First-principles data

- alpha-cristobalite SiO2 (101) surface carrying 4.9 × 10¹⁴ single silanols/cm², band of the bend of OH bonded to Si (mixed with the Si-O stretch of OH bonded to Si; motion of the slab's own bonds; the lower in wavenumber of 2 such; one mode per cell) at the reacting site before the step O-SiMe3* + MoO2Cl2 → O-MoO2Cl* + SiMe3Cl (earlier: SiMe3(NMe2) binds at O-H and loses NMe2 as HNMe2), 1.6 nm² per periodic cell: PBEsol (remark: not checked against measurements; rough, from few k-points) absolute IR intensity A per cell (E ∥ surface, both directions summed) 44 km/mol
- (0001)-oriented β-Si3N4 with 6.0 NH2 and 6.0 NH surface species per nm², band of the antisymmetric N-H stretch of weakly hydrogen-bonded NH2 bonded to Si (5 modes per cell) at the reacting site before the step Ru(dmbd)(CO)3 → Ru(dmbd)(CO)2* + CO (dmbd = 2,3-dimethylbutadiene), 1.5 nm² per periodic cell: PBEsol (remark: not checked against measurements; rough, from few k-points) absolute IR intensity A per cell (E ∥ surface, both directions summed) 180 km/mol